Computed values

ScPdCuAu (space group F-43m, cubic)
functional: r²SCAN
N_3d(EF) of Sc in states/(eV·Sc atom): 0.72
N_4d(EF) of Pd in states/(eV·Pd atom): 0.16
N_3d(EF) of Cu in states/(eV·Cu atom): 0.082
N_5d(EF) of Au in states/(eV·Au atom): 0.077

Sc4CoBi (space group C2/c, monoclinic)
functional: r²SCAN
N_3d(EF) of Sc in states/(eV·Sc atom): 0.54
N_3d(EF) of Co in states/(eV·Co atom): 0.15
N_6s(EF) of Bi in states/(eV·Bi atom): 0.007
N_6p(EF) of Bi in states/(eV·Bi atom): 0.054